Calculated properties

We ran r²SCAN on CrNi₉Ge₂ [P4/mmm, no. 123] and found that its imaginary dielectric function ε_2 (interband only) at 3 eV is 13 and its imaginary dielectric function ε_2 (interband only) at 5 eV is 7.2.